First-principles data

With rev-vdW-DF2, we obtain for CH3CH(CH2)CH3 group transfer from adsorbed Al(CH3CH(CH2)CH3)Cl2 to the Al-terminated Ni2Al3(10-11) surface leaving adsorbed AlCl2 a TS Al···C distance (bond cleavage) of 2.50 Å, a magnitude of the TS imaginary frequency with the slab atoms held fixed of 48 cm^-1, a net Bader charge of the adsorbate at the transition state of -1.23 e and a zero-point energy contribution to the forward activation barrier of -0.05 eV.

Calculations on the reaction AlH(CH3)2* → AlH(CH3)* + CH3* on Al-terminated RuAl(100) precovered with 2.5 Me-amd per nm² (1.61 nm² cell, Me-amd: N,N'-dimethylacetamidinate) with rev-vdW-DF2 yield a TS Al···C distance (bond cleavage) of 3.59 Å, a magnitude of the TS imaginary frequency with the slab atoms held fixed of 212 cm^-1, a net Bader charge of the adsorbate at the transition state of -0.59 e and a zero-point energy contribution to the forward activation barrier of -0.06 eV.

Calculations on the reaction AlCpCl2* → AlCl2* + (Cp)* on Al/Cu-terminated η2-CuAl(001) (axes b < c < a) with rev-vdW-DF2 yield a TS Al···C distance (bond cleavage) of 2.57 Å, a magnitude of the TS imaginary frequency with the slab atoms held fixed of 101 cm^-1, a net Bader charge of the adsorbate at the transition state of -1.35 e and a zero-point energy contribution to the forward activation barrier of -0.04 eV.